Computed values

monoclinic CdHg₂Se₃(010) surface (#9), 19.5 Å slab by DFT-LDA -> ionization potential 5.38 eV
cubic Mn₃BeSe₄ (#215) by HSE03 (remark: not the ground state) -> magnetic moment per atom 1.88 μB per atom
triclinic SnSiS₂Se₂ (#1) by BEEF-vdW -> m_e* 0.30 m0
rhombohedral YIn₃Ir₄O₁₄ (#166) by DFT (PBEsol) -> density of states within about 0.4 eV of the Fermi energy 0.529 states/eV per atom, spin polarisation in the vicinity of the Fermi level -4.69 %, G_Hill 92.39 GPa, VRH Young's modulus 240.8 GPa, highest Γ-point phonon frequency of the simulation cell 742.6 cm^-1, maximum local spin moment 0.275 Bohr magnetons
cubic Hf₂Ru₆C (#225) by vdW-DF-cx -> computed bandgap 0.00 eV
triclinic Pt₄S₂Se₃Te₃ (#1), neutral Te-on-Pt antisite defect (Te_Pt) (next to 2 S and 4 Te), 24-atom supercell, referenced to the pure elements by r2SCAN+D3(BJ) -> defect formation enthalpy ΔH_f 2.05 eV
Ta4Rh5, (100) film, about 8 Å thick ({110} on the underlying cubic axes), with Cu for the outermost Rh by HSE06 hybrid DFT -> density of states within about 0.2 eV of the Fermi energy 0.470 states/eV per atom
orthorhombic LaCoGe₂Si (#42) by MACE-MPA-0 (machine-learned potential) -> compression modulus 108 GPa
tetragonal Ca₂Ni₃ZnSi₄ (#115) by HSE06 hybrid DFT -> density of states within about 0.4 eV of the Fermi energy 0.334 states/eV per atom
matlockite-type BaFI(100) surface, 6.9 Å slab by PBEsol+D3 -> ionization potential 4.56 eV
Ca4In2O (I41/amd), (001) surface, 13.7 Å film by vdW-DF-cx (remark: doubtful: it includes the strain energy of another functional's geometry) -> surface formation energy 0.93 J/m²
MnAuZn6 (P4/mmm), Ag substituting for Zn (next to 4 Mn and 8 Zn), 16.7% Ag by r2SCAN meta-GGA -> density of states within about 0.4 eV of the Fermi energy 0.306 states/eV per atom, spin polarisation in the vicinity of the Fermi level -28.19 %, net magnetic moment of the simulation cell (spin only) 3.742 Bohr magnetons, maximum local spin moment 3.784 Bohr magnetons